band alignment in G0W0 (on r²SCAN's bands) gives the orthorhombic In₃AsO₇ (011) surface in Cmcm (remark: the crystal distorts in a learned potential) a quasiparticle ionisation energy (IE) from G_0W_0 of 8.56 eV and an EA (G0W0, most stable surface) of 5.66 eV.